Simulation summary

According to HSE06-D3(BJ)//r2SCAN+rVV10, the etch step (*Si)GeBr3 + Br(g) → *Si• + GeBr4(g) (Br• breaking the last Ge-Si back bond, from the Ge side) on Si(111) terminated with one H per outermost Si atom (A = 1.15 nm² per surface cell) (remark: not checked against measurements; without the halogen atom's spin-orbit coupling) has an adsorption energy before reaction (negative if bound) of -0.32 eV, a reaction energy (from the separated reactants to the separated products) of -0.12 eV and a reaction energy (from the separated reactants to the adsorbed products, before desorption) of -0.74 eV. According to HSE06-D3(BJ)//r2SCAN+rVV10 with a CCSD(T) cluster correction, the etch step (*O)3SiCl + Cl2(g) → (*O)2SiCl2 + *OCl (Cl2 breaking the Si-O back bond) on amorphous SiO2 with a surface OH density of 4.1 nm⁻² (surface Si with pre-reaction bonds to O of 1.61, 1.63 and 1.64 Å and to Cl of 2.01 Å, of which the 1.64 Å one breaks, lateral cell area 1.45 nm²) (remark: not checked against measurements; one patch of a glass that a learned potential made; one site of one small amorphous model; the surface is metastable, as it has a lower form) has an adsorption energy before reaction (negative if bound) of -0.48 eV and a reaction energy (from the separated reactants to the product) of 0.41 eV. According to HSE06-D3(BJ)//r2SCAN+rVV10, the reaction SiH4(g) + H* → SiH3* + H2(g) (exchange with a surface group; the molecule's Si atom gives one of its own H atoms to the leaving group, and takes the surface's) at a surface Ge atom on H-covered Ge(111) (1.25 nm² cell) (remark: not checked against measurements) has an adsorption energy before reaction (negative if bound) of -0.23 eV, a reaction energy (from the separated reactants to the separated products) of -0.41 eV, a reaction energy (from the separated reactants to the adsorbed products, before desorption) of -0.46 eV and a desorption energy of the gaseous product of 0.06 eV. At the HSE06-D3(BJ)//r2SCAN+rVV10 with a ωB97M-V cluster correction level, the reaction Si2Cl6(g) + H* → SiCl3* + SiHCl3(g) (exchange with a surface group; the two bonds swap partners) at a surface Ge atom next to Si on (2×1) phase of H-capped Si(001) (lateral cell size 2.36 nm²) (remark: not checked against measurements) shows an adsorption energy before reaction (negative if bound) of -0.65 eV, a reaction energy (from the separated reactants to the separated products) of -0.83 eV, a reaction energy (from the separated reactants to the adsorbed products, before desorption) of -1.22 eV and a desorption energy of the gaseous product of 0.40 eV. At the RPBE//r2SCAN+rVV10 level, the etch step CF3I(g) → CF3 (on 1 Hf and 1 O) + I (on 2 Hf) (CF3I breaking its C-I bond) on bare monoclinic HfO2(-111) (1.31 nm² cell) (remark: not checked against measurements) shows an adsorption energy before reaction (negative if bound) of 0.32 eV and a reaction energy (from the separated reactants to the product) of -1.29 eV.